hydroxylated α-cristobalite SiO2(101) with 4.9 single silanols per nm², reaction O-H* + GaMe3 → O-GaMe2* + CH4 (first ligand exchange), surface cell area 1.63 nm² by transition-state theory on rev-vdW-DF2//r2SCAN+rVV10 (remark: r2SCAN+rVV10 missed its lab check on barriers) -> log10 of the rate constant in s⁻¹ from the adsorbed state at 300 °C 8.1, log10 of the rate constant in s⁻¹ from the adsorbed state at 400 °C 8.8
Si(001)-2x1:H, reaction SiHCl(g) + H* → SiH2Cl* (insertion in a surface bond) at a surface Si atom, surface cell area 2.36 nm² by transition-state theory on ωB97M-V//r2SCAN+rVV10 with a CCSD(T) cluster correction (remark: not checked against measurements) -> log10 of the rate constant in s⁻¹ from the adsorbed state at 800 °C 11.7, log10 of the rate constant in s⁻¹ from the adsorbed state at 1000 °C 11.8
(100)-(2×1) Si0.5Ge0.5 with one H on each dimer atom, etch step (*Si)SiF3 + HF(g) + H2O(g) → *SiH + H2O(g) + SiF4(g) (HF breaking the last Si-Si back bond, with H2O as the proton's relay; once the site has reacted with 2 HF), Si centre initially coordinated by F at 1.58, 1.59 and 1.59 Å and by Si at 2.33 Å, 1.22 nm² supercell by transition-state theory on HSE06-D3(BJ)//r2SCAN+rVV10 (remark: r2SCAN+rVV10 missed its lab check on barriers; one random arrangement of the alloy) -> log10 of the rate constant (s⁻¹) from the adsorbed state at 25 °C -10.9, log10 of the rate constant (s⁻¹) from the adsorbed state at 250 °C -2.0, log10 of the rate constant (s⁻¹) from the adsorbed state at 600 °C 2.7